First-principles data

[DLPNO-CCSD(T)/CBS//B3LYP-D4 plus ωB97M-V/SMD solvation] aqueous reaction Si(NH2)3-NH2 + F⁻ (Si–N cleavage, SiN_x cluster model), 3 extra explicit H2O, [etchant] = 1 M, associative pathway (remark: this method missed its lab check; ωB97M-V's Si-N barriers are far below those from measured etch rates): Δ‡G at 25 °C (greatest increase from the reactants or any preceding local minimum) = 80.3 kJ mol⁻¹, log10 of the Eyring rate constant per bond (s⁻¹) at 25 °C and 1 M etchant = -1.3